First-principles data

* lone HCl molecule on free-standing graphene with a one-ring nanopore of six missing atoms, dissociated and chemisorbed: RPBE-D3(0) on r²SCAN+rVV10 geometries (remark: one such state, which may not be the lowest) largest opposing on-site moment, absolute value inside the PAW augmentation sphere 0.51 μ_B, largest per-atom magnetic moment, absolute size within its PAW sphere 0.51 μ_B
* Si2N2O (Cmc21), N on O's site next to O on N's site, charge -1, spin 1/2, about C1 symmetry, nucleus: N with 3 Si at 1.72 to 1.75 Å, 1.75 Å from the atom with the most spin, the higher in isotropic coupling's size of 2 such: DD-PBE0 on HSE06 geometries (remark: this charge is never the stable one) isotropic part of the nitrogen-14 hyperfine tensor 24.8 MHz, nitrogen-14 anisotropic hyperfine parameter (A∥ − a)/2 3.20 MHz, quadrupolar coupling constant CQ for nitrogen-14 -2.16 MHz, net unpaired spin inside the atomic Voronoi polyhedron 0.064 electrons